First-principles data

| Compound | Space group | System | Method | Remark | Result |
|---|---|---|---|---|---|
| tetragonal Sc₂AuAg₃ | No. 99 | substitutional W on the Sc site (W_Sc) (next to 9 Ag and 1 Au), 1-in-8 replacement | r2SCAN+SOC | - | DOS near EF (about ±0.4 eV) 0.363 states/eV per atom |
| Pb4Sn4S4Te3Se | Cm | - | PET-OMat-S (machine-learned potential) | doubtful: the cells may differ in a second way, such as a distortion that only some of them made, so their differences needn't come from the stated change | atomic volume 29.6 Å³/atom |
| TiGeO4 | I41/a | - | MACE-MPA-0 (machine-learned potential) | - | E_form -2.37 eV atom⁻¹ |
| (101)-oriented tetragonal RhAuIn₄ surface | No. 123 | film thickness 7.4 Å | HSEsol | - | electron work function 4.13 eV |
| Cr2WMoN4 | P-6m2 | - | SevenNet-0 (machine-learned potential) | - | E_form -0.46 eV atom⁻¹ |
| orthorhombic Ta₅GaSi₂ | No. 69 | substitutional Sn on the Ga site (Sn_Ga), 1-in-4 replacement | PBEsol | - | DOS near EF (about ±0.4 eV) 0.308 states/eV per atom |
| monoclinic PbSnSSe | No. 8 | - | vdW-DF2 | doubtful: the gap is so narrow that the bands may be inverted | hole effective mass (harmonic mean over directions) 0.141 m_e |
| cubic FeCo₂Ga | No. 225 | substitutional Nb on the Fe site (Nb_Fe), 1-in-8 replacement | r2SCAN | - | total magnetic moment per cell 37.46 μ_B; largest atomic spin magnetic moment 3.008 μ_B |
| Sn₃S₂Se₄ | - | neutral Se-on-Sn antisite defect (Se_Sn) (next to 4 S and 2 Se) in a sheet, 27 atoms per supercell | HSE06 | - | ionization potential (IP) 6.55 eV |
| monoclinic MgAu₂F₈ | No. 12 | - | r2SCAN+rVV10 | doubtful | hole effective mass (harmonic mean over directions) 5.113 m_e |
| monoclinic CaLa₃Fe₄O₁₂ | No. 6 | - | PBEsol | - | DOS near EF (about ±0.4 eV) 0.483 states/eV per atom; spin polarization near the Fermi level -60.86 %; largest atomic spin magnetic moment 2.547 μ_B |
| orthorhombic Pd₅Ag₂Cu₂Sn₃ | No. 44 | - | r2SCAN | - | atomic volume 16.3 Å³/atom |
| Rb2Mn3Se4 | Ibam | neutral Rb interstitial, 36-atom cell, from the pure elements | HSE06 | not the ground state; doubtful: it includes the strain energy of another functional's geometry | defect formation energy 1.90 eV |
| AgCdGaTe3 | Cm | - | r2SCAN+D3(BJ) | - | calculated direct gap Eg,dir 0.326 eV |
| Sr2AgZn | P4/mmm | (110) surface, 8.2 Å film | LDA | doubtful | DOS near EF (about ±0.2 eV) 0.728 states/eV per atom |
| InGa₃Se₄ | - | free-standing 2D crystal | HSE06 | doubtful | E_vac − E_CBM 3.82 eV |
| trigonal KNaGe₂As₂ | No. 156 | - | PBEsol | without LO-TO splitting | highest-frequency Γ mode without LO–TO splitting 267 cm⁻¹ |
| CdHgS2 | R-3m | (10-10) surface, 4.7 Å film | SG4 | - | surface energy 0.49 J/m2 |
| (11-20)-oriented trigonal PtAu₂ surface | No. 164 | film thickness 5.7 Å | GAM | - | electron work function 4.91 eV |
| Sc2Ir6B | Fm-3m | - | OFR2 | - | DOS near EF (about ±0.2 eV) 0.446 states/eV per atom |
| Co2Ga2Ge | P-3m1 | Si substituting for Ga, 1 in 12 | r2SCAN | - | substitution energy -0.21 eV |
| Na6CrFeSi2C2O14 | Pm | - | HSE06 | not the ground state | largest atomic spin magnetic moment 3.942 μ_B |
| trigonal Hf₆NiTe₂ | No. 157 | neutral Ni-on-Hf antisite defect (Ni_Hf) (14-fold site), 27 atoms per supercell | r2SCAN | - | DOS near EF (about ±0.4 eV) 0.573 states/eV per atom |
| Bi₂STeI₂ | - | free-standing 2D crystal | PBEsol | doubtful | ionization potential (IP) 6.08 eV |